{"compound": "Zn5S4Te", "space_group": "I-4", "method": "PBEsol", "formation energy [eV per atom]": -0.70}
{"compound": "tetragonal Y₂BiO₂", "space_group": "I4/mmm, #139", "method": "MACE-MPA-0 (machine-learned potential)", "formation energy [eV per atom]": -2.77}
{"compound": "trigonal In₆P₃AsSb₂", "space_group": "P3m1, #156", "method": "r2SCAN", "formation energy [eV per atom]": -0.28}
{"compound": "cubic TaRuFeIn", "space_group": "F4̄3m, #216", "method": "AM05", "formation energy [eV per atom]": -0.18}
{"compound": "tetragonal Ru₄Pd₅", "space_group": "I4/mmm, #139", "method": "LDA", "remark": "doubtful: it includes the strain energy of another functional's geometry", "formation energy [eV per atom]": 0.14}
{"compound": "trigonal Sn₃TeS₃Se₂", "space_group": "P3m1, #156", "method": "RPA@r2SCAN", "formation energy [eV per atom]": -0.43}
{"compound": "hexagonal Y₃CoAlS₇", "space_group": "P6₃, #173", "method": "SevenNet-0 (machine-learned potential)", "formation energy [eV per atom]": -1.56}
{"compound": "rhombohedral Ga₄SbBi₃", "space_group": "R3m, #160", "method": "PBEsol", "formation energy [eV per atom]": 0.02}
{"compound": "orthorhombic BaAg₂", "space_group": "Cmmm, #65", "method": "HSE06", "formation energy [eV per atom]": -0.28}
{"compound": "cubic Ag₇Cu", "space_group": "Fm3̄m, #225", "method": "BEEF-vdW", "formation energy [eV per atom]": 0.04}
{"compound": "orthorhombic Ca₂LaAuSe₄", "space_group": "Cmmm, #65", "method": "r2SCAN+D3(BJ)", "remark": "doubtful: it includes the strain energy of another functional's geometry", "formation energy [eV per atom]": -1.76}
{"compound": "YScTe4", "space_group": "C2/c", "method": "mBEEF", "remark": "doubtful: it includes the strain energy of another functional's geometry", "formation energy [eV per atom]": -1.20}
{"compound": "monoclinic NbOCl₂", "space_group": "C2/m, #12", "measured": "NbOCl2 (C2): formation enthalpy -185.1 kcal/mol (298 K)", "method": "SCAN+rVV10", "formation energy [eV per atom]": -2.13}
{"compound": "tetragonal Cu₄Zn₅", "space_group": "I4/mmm, #139", "method": "PBEsol", "formation energy [eV per atom]": -0.08}
{"compound": "Bi2Te3-type In₂Te₃", "measured": "In2Te3 (F-43m): formation enthalpy -47.4 kcal/mol (298 K, combustion calorimetry)", "method": "r2SCAN+D3(BJ)", "formation energy [eV per atom]": -0.37}
{"compound": "orthorhombic ZrPdSi", "space_group": "Pnma, #62", "method": "r2SCAN", "formation energy [eV per atom]": -1.05}